DFT results

A surface Zr atom (bonded to 4 O, and to Cl of the adsorbate; 0.9 Å below the adsorbate-free surface's top heavy atom) beside reacted SiMe3Cl (split into C3H9Si (on O) and Cl (on Zr)) on clean monoclinic ZrO2(001) slab (surface concentration Γ = 0.93 nm⁻²) was studied in r2SCAN+rVV10 (remark: the surface is metastable, as it has a lower form; other products may be lower), where its shortest bond length Zr-O equals 1.92 Å, its longest bond length Zr-O equals 2.13 Å and its bond length Zr-Cl (to the adsorbate) equals 2.48 Å.